Calculated properties

- initially bare MgO(100), then modified (O replaced by 2 F: 2.8 per nm²), recoil ejection of F from the surface, kick along the outward normal to the F atom, which has 4 F-Mg bonds to the surface and lies 2.01 Å below the highest atom, 1.41 nm² cell at 0 K, one trajectory after a recoil of 17.41 eV: r2SCAN molecular dynamics outward normal displacement of F at t = 4.09 fs 0.54 angstrom, outward normal displacement of F at t = 8.42 fs 1.07 angstrom, outward normal displacement of F at t = 12.45 fs 1.51 angstrom, outward normal displacement of F at t = 17.79 fs 2.02 angstrom, outward normal displacement of F at t = 24.25 fs 2.57 angstrom, outward normal displacement of F at t = 29.97 fs 3.01 angstrom
- hydroxylated monoclinic HfO2(001), with 7.6 bridging OH per nm², then modified (added HF: 0.9 per nm²), recoil ejection of F from the surface, PKA: F with 1 F–Hf bond to the surface, depth from topmost atom: 0.08 Å, E_PKA = 8.409 eV, direction: outward normal, cell: 1.06 nm², temperature: 0 K, one trajectory: r2SCAN molecular dynamics (remark: the fragment may still share charge with the slab where its flight was stopped) outward normal displacement of F at t = 5.95 fs 0.54 angstrom, outward normal displacement of F at t = 12.42 fs 1.07 angstrom, outward normal displacement of F at t = 18.31 fs 1.52 angstrom, outward normal displacement of F at t = 25.99 fs 2.05 angstrom, outward normal displacement of F at t = 34.31 fs 2.59 angstrom, outward normal displacement of F at t = 41.67 fs 3.03 angstrom